Na3Li2RuO4 (C2) by HSE (remark: doubtful: the cell and its end members may not have kept one structure) → ΔH_mix relative to Li5RuO4 (C2/m) and Na5RuO4 (C2/m) 64.05 meV/atom